Compound & Theory & Result \\
\hline
Mo Σ27(552) GB (structure 2) & r²SCAN (our DFT code, on a learned potential's structure, mesh ang: 45) & GB energy 2.413 J m⁻² \\
SiO leaving H3Si-OSiF & MP2 (Psi4) & barrier height 1.764 eV \\
Mo Σ13(134) GB with interstitial O (site 3), substitutional C (expanded site) and one Mo vacancy (compressed site) & r²SCAN & GB segregation energy E$_{seg}$ per defect -1.21 eV; GB energy 1.58 J m⁻²; excess volume 1.55 Å; area-specific resistance (ASR) 1.299 fΩ m² \\
chemisorbed O on 1 ML Ir/Pt(111) strained by +3% & the mean of r²SCAN and BEEF-vdW & differential O adsorption energy from 1/2 to 1 ML -1.31 eV; energy change on swapping the surface and subsurface layers under oxygen 0.14 eV atom⁻¹ \\
Σ9(221) grain boundary in Cu with C at interstitial site 1, O at the loose substitutional site and S at the tight substitutional site & PET-MAD (a learned potential) & GB segregation energy E$_{seg}$ per defect -0.52 eV; GB energy -0.42 J m⁻²; excess volume 1.93 Å \\
P for Si in plane 2 (site 1, with 1 Ti and 4 Si as neighbours) at a contact of amorphous Ti0.50Si0.50 on Si, sample 7 & a tunnelling model on HSE06 + SOC & log₁₀(ρ$_{c}$ in Ω·cm²) -9.23 \\
a Σ9(221) grain boundary in Cu with O in hole 1 and S for its tight atom & r²SCAN & GB segregation energy E$_{seg}$ per defect -0.79 eV; GB energy -0.45 J m⁻²; excess volume 1.22 Å; area-specific resistance (ASR) 1.165 fΩ m² \\
Si hopping along Si³⁺-Ge(for O)-Si⁴⁺ at a Si(001)/SiO2 interface, model A (across 2: Si-O-Si 124°) & r²SCAN (CP2K, relaxed, arrangements: 3) & reaction energy of the hop 0.240 eV \\